DFT results

| formula | symmetry | system | functional | remark | result |
|---|---|---|---|---|---|
| YIn4O6 | I4/mmm | spin-orbit: if heavy | linear response in r²SCAN | - | electron-phonon coupling constant 0.36 |
| 3C-SiC | F-43m | - | PBEsol, with HSE06's band energies | - | acoustic-mode share of the resistance to electron transport, to the nearest 5 percent 50 %; electron transport lifetime τtr 400 fs; electron mobility along the highest-mobility axis (full matrix elements) 2400 cm²/(V s); thermopower magnitude at an electron density of 10¹⁸ cm⁻³ from the same model 390 μV K⁻¹; HSE06 electron DOS effective mass 0.66 m0; thermopower magnitude at a hole density of 10¹⁸ cm⁻³ from the same model 600 μV K⁻¹ |
| Rb3KBi4O12 | P4/mmm | - | r2SCAN | - | density 7.27 g/cm³; E_hull (compound itself excluded from the hull) 83 meV/atom; energy of cohesion 3.50 eV atom⁻¹; DOS at EF 0.42 per eV per atom |
| C1 Nb1 Ru3 | Pm-3m | - | r2SCAN | - | density 10.36 g/cm³; energy of cohesion 6.64 eV atom⁻¹; DOS at EF 0.701 per eV per atom |
| Ge1 Pb3 Pr4 Tm1 | Cmc2_1 | - | r2SCAN | - | density 8.51 g/cm³; DOS at EF 0.442 per eV per atom |
| Ba2 O5 W1(100) surface | P4mm | - | r2SCAN | may be polar | surface formation energy 1.63 J/m² |
| LaN (lanthanum nitride) | R3m | - | r²SCAN+D4 | - | net magnetization 0.00 μB per atom |
| RbNiO2 | Pbca | - | r²SCAN+U | - | K0 65 GPa |
| Be1 Ga2 N4 Th1(11-22) surface | P3_121 | another cut | r2SCAN | may be polar | surface formation energy 1.49 J/m² |
| Ba2CeGeO6 | Fm-3m | - | HSE06 | - | band strength A of the most intense infrared absorption with the HSE06 hybrid functional 4237 km/mol per formula unit; volume-normalised total infrared band strength at the HSE06 level 76.49 km/mol per Å³; fraction of the total IR intensity in the strongest line (HSE06) 39 %; ω_max(Γ) in HSE06 without LO-TO splitting 749 1/cm |
| B2 Cr2 Si1 | Cmmm | spin-orbit: if heavy | r2SCAN | - | r2SCAN resistivity of a square wire of width 8 nm at room temperature, including any spin-orbit correction 19.7 μΩ cm |
| ordered Hg0.5Cd0.5As2 | Pc | - | r²SCAN+rVV10 | - | net magnetization 0.00 μB per atom |
| Pd6Ga2O9 | P2/m | - | r2SCAN | - | enthalpy of formation -0.99 eV atom⁻¹ |
| S1 Te2 | C2 | temperature: 300 | Boltzmann equation in r²SCAN+rVV10 | - | average lattice thermal conductivity at room temperature from the Boltzmann transport equation with r2SCAN 2.20 W/(m K); lattice thermal conductivity along the least conductive direction at room temperature (BTE, r2SCAN) 1.20 W/(m K); r2SCAN Boltzmann-transport lattice thermal conductivity anisotropy (highest/lowest direction) at room temperature 2.84; mean relative phonon linewidth at room temperature (BTE, r2SCAN) 1.95 %; Wigner coherence term as a fraction of the total lattice thermal conductivity at room temperature (r2SCAN, Boltzmann transport) 1.51 % |
| Ni2 Se4 Th1 | I4_1/a | - | r2SCAN | - | computed electronic band gap 0.38 eV |
| InAlSb2 | I-42d | (116) surface | r²SCAN+rVV10 | - | surface formation energy 0.74 J/m² |